First-principles data

* amorphous In-Ga oxide (In:Ga = 1:5), O atom (bonded to 3 Ga; 2.23 Å from the defect) at an O vacancy holding one H (charge +1; as H on metal; the missing O was bonded to 1 In and 2 Ga; nearest metals Ga at 1.7 Å, In at 2.1 Å, Ga at 2.3 Å, Ga at 3.2 Å and Ga at 3.4 Å): HSE06 on r2SCAN geometries (remark: such values missed their lab check; a learned potential made the glass) quadrupole coupling C_Q of ¹⁷O 5.69 MHz